DFT results

At the HSE06 on r2SCAN geometries level, MgZnO2, Pmc2₁ phase, with 6.25% of Mg replaced by In (1.3 × 10^21 cm^-3) (ordered alloy, periodic array of neutral dopants, at the undoped r2SCAN lattice, no spin-orbit coupling) (remark: this method missed its lab check) shows a calculated doping-induced band gap change between the host-like band edges of -0.395 eV.